KIBr (space group C2/m, #12) was studied in r2SCAN+rVV10, where its magnitude of e²qQ/h at the I site equals 2050 MHz, its position of the highest-frequency peak in the iodine NQR spectrum equals 615 MHz, its zz component of the Br electric-field-gradient tensor in its principal axis system equals 11.6 ×10²¹ V/m², its η of the EFG at Br equals 0.05, its magnitude of e²qQ/h at the Br site equals 86.9 MHz and its position of the highest-frequency peak in the bromine NQR spectrum equals 43.5 MHz.